{"compound": "gallium monophosphide", "method": "PBEsol+D3(BJ)", "hole effective mass (harmonic mean over directions) [m0]": 0.208, "expt.": "hole mass 0.6 m_e (weighted average)"}
{"compound": "tetragonal Ga2AlP2As", "space_group": "No. 119", "method": "LDA", "hole effective mass (harmonic mean over directions) [m0]": 0.204}
{"compound": "KYSe2", "space_group": "R-3m", "system": "on the lattice of KYS2", "method": "WC", "hole effective mass (harmonic mean over directions) [m0]": 0.380}
{"compound": "monoclinic ordered Mg3Sb0.5As1.5", "space_group": "No. 8", "method": "GGA-PBEsol", "hole effective mass (harmonic mean over directions) [m0]": 0.149, "Voigt–Reuss–Hill shear modulus [GPa]": 21.51, "E_Hill [GPa]": 56.85, "highest Γ-point phonon frequency of the simulation cell [1/cm]": 328.5, "Mg3Sb2–Mg3As2 mixing energy (P-3m1 endmembers as reference) [meV per atom]": 15.58, "νH": 0.322}